Tb2NiAs2 in P6_3/mmc, No. 194, Ag_Ni, 1 in 6
functional: PBEsol+DMFT
largest paramagnetic-state d-shell local moment at long times: 0.043 μB
largest unscreened (instantaneous) d-shell local moment: 0.968 μB